Calculated properties

otherwise H-covered Si(001)-(2×1) with SB steps (rebonded), reaction SiH2Cl2(g) → SiH2Cl* + Cl* (dissociative adsorption) at two neighbouring rebonded atoms at a step's foot (bare Si and bare Si), 4.73 nm² surface cell by r²SCAN+rVV10 => length of the newly formed Si-Si bond in the product 2.33 Å, product-state bond length of the newly formed Cl–Si bond 2.09 Å